formula & case & functional & remark & ionization potential (IP) [eV] \\
\hline
hafnium tin sulfide (HfSnS4) & two-dimensional (2D) nanosheet & PW91 & - & 6.6 \\
Ba2SnGeTe4 & two-dimensional (2D) nanosheet & vdW-DF-cx & doubtful & 3.4 \\
magnesium chloride (MgCl2) & two-dimensional (2D) nanosheet & GGA-PBEsol & - & 8.2 \\
tungsten molybdenum sulfide (W3MoS8) & two-dimensional (2D) nanosheet, -1% in-plane uniaxial strain perpendicular to the shortest lattice vector & GGA-PBEsol & - & 5.8 \\
HfZrS2Se2 & two-dimensional (2D) nanosheet, in-plane strain: +2%, biaxial & GGA-PBE & - & 6.2 \\
Bi4S3Te3 & sheet, +2% uniaxial strain in its plane, at right angles to a shortest lattice vector & GGA-PBE & doubtful & 5.3 \\
tungsten molybdenum selenide (WMoSe4) & two-dimensional (2D) nanosheet & SCAN & - & 5.4 \\
strontium tin oxide (Sr3SnO4) & two-dimensional (2D) nanosheet & HSE & doubtful & 3.5 \\
InTeI & two-dimensional (2D) nanosheet, uniaxial ε = +3% along the shortest lattice translation & GGA-PBE & - & 6.2 \\
InSbTe2Se & two-dimensional (2D) nanosheet, with the lattice vectors of BiSbTe2Se & HSE & doubtful & 5.8 \\
chromium iodide (CrI3) & two-dimensional (2D) nanosheet, in-plane strain: +0.75%, biaxial & GGA-PBE & - & 5.5 \\
tungsten molybdenum telluride (WMoTe4) & two-dimensional (2D) nanosheet & GGA-PBE & - & 4.8 \\
tin sulfide (SnS) & two-dimensional (2D) nanosheet & r²SCAN & doubtful: it relaxed to a cell whose proportions differ from the given one's by over 8% & 5.0 \\
ZrNCl & two-dimensional (2D) nanosheet, -1.5% in-plane uniaxial strain perpendicular to the shortest lattice vector & r²SCAN & - & 6.9 \\
PdSeO3 & two-dimensional (2D) nanosheet & WC & - & 5.1 \\
GeBi2SeTe3 & sheet & HSE & doubtful & 5.0 \\
hafnium sulfide (HfS2) & two-dimensional (2D) nanosheet, in-plane strain: +0.75%, biaxial & GGA-PBE & - & 6.5 \\
InBiSb4Se6Te3 & two-dimensional (2D) nanosheet, in-plane strain: +4.8%, biaxial & GGA-PBE & doubtful & 5.4 \\
SnBiSbTe4 & sheet & HSE06@PBE & - & 5.2 \\
Sb4Se5S & two-dimensional (2D) nanosheet, +0.8% in-plane uniaxial strain perpendicular to the shortest lattice vector & r²SCAN & - & 5.9 \\
Al4Te2SeS & sheet & r²SCAN & doubtful & 5.2 \\
gallium telluride (GaTe) & two-dimensional (2D) nanosheet, +1% in-plane uniaxial strain perpendicular to the shortest lattice vector & HSE & - & 5.7 \\
MoSeTe & sheet, +1.5% uniaxial strain in its plane, at right angles to a shortest lattice vector, other dimensions held & GGA-PBE & doubtful & 5.5 \\
hafnium selenide (HfSe2) & two-dimensional (2D) nanosheet & GGA-PBEsol & - & 5.5 \\